DFT results

Crystal & Space group & Case & Method & Result \\
\hline
strontium zinc nitride Sr$_3$ZnN & R$\bar{3}$m, rhombohedral & - & r2SCAN+rVV10 & density of states within about 0.4 eV of the Fermi level 0.707 states/eV per atom \\
Ce2AuP2O & C2/m & - & PBEsol & density of states within about 0.4 eV of the Fermi level 2.470 states/eV per atom; spin polarisation near the Fermi level 56.60 %; largest spin moment on one atom 0.626 μB \\
In3Al3N2As4 & P3m1 & S substituting for As (site 3 of 4), 1 in 12 & HSE06 & density of states within about 0.4 eV of the Fermi level 0.058 states/eV per atom \\
Pt$_2$PdAu$_9$ intermetallic & P4/mmm, tetragonal & Cu$_{\mathrm{Au}}$ (site 2 of 4), site fraction 1/18 & PBEsol & density of states within about 0.4 eV of the Fermi level 0.450 states/eV per atom \\
B20 NiSi & P213 & Ga substituting for Si, 12.5% Ga & LAK & density of states within about 0.4 eV of the Fermi level 0.291 states/eV per atom \\
Ca2Ir2GaSi & P4mm & Mg substituting for Ca (8-fold site), 1 in 8 & PBEsol & density of states within about 0.4 eV of the Fermi level 0.381 states/eV per atom \\
CrMnNi$_6$ intermetallic & P4/mmm, tetragonal & Vac$_{\mathrm{Ni}}^{0}$ (next to 4 Mn and 8 Ni), periodic cell with 32 atoms & r2SCAN & density of states within about 0.4 eV of the Fermi level 0.914 states/eV per atom; spin polarisation near the Fermi level 8.23 %; net spin moment of the cell 34.29 μB; largest spin moment on one atom 3.747 μB \\
La$_3$Ag$_3$Zn$_8$ intermetallic & C2/m, monoclinic & - & r2SCAN & density of states within about 0.4 eV of the Fermi level 0.534 states/eV per atom \\
SrIrNi intermetallic & Imma, orthorhombic & Ag$_{\mathrm{Ir}}$, site fraction 1/12 & HSE06 & density of states within about 0.4 eV of the Fermi level 0.458 states/eV per atom \\
Cu$_2$GeS$_3$ & Imm2, orthorhombic & Na$_{\mathrm{Ge}}$, site fraction 1/5 & PBEsol & density of states within about 0.4 eV of the Fermi level 0.377 states/eV per atom \\
strontium manganese platinum silicide Sr$_2$MnPt$_3$Si$_4$ & P$\bar{4}$m2, tetragonal & - & optB86b-vdW & density of states within about 0.4 eV of the Fermi level 0.552 states/eV per atom; spin polarisation near the Fermi level -6.06 %; largest spin moment on one atom 2.785 μB \\
VSnSe4 & C2/m & - & r2SCAN & density of states within about 0.4 eV of the Fermi level 0.392 states/eV per atom; spin polarisation near the Fermi level 59.43 %; largest spin moment on one atom 1.381 μB \\